Computed values

Formula, Symmetry, Functional, RPA formation energy [eV per atom], RPA cohesive energy [eV per atom], measured
marcasite-type NiSb2, -, the RPA on formation and cohesion (on r²SCAN's orbitals), -0.21, 3.45, "formation enthalpy -74.1 kJ/mol, or -0.256 eV/atom (ε)"
Mg5Pd5Sb, P3m1, the RPA on formation and cohesion (on r²SCAN's orbitals), -0.72, 3.21, -